DFT results

| crystal | space group | method | average volume per atom [Å³/atom] |
|---|---|---|---|
| ScCo3P2 | P6/mmm | PET-OMat-S (machine-learned potential) | 12.5 |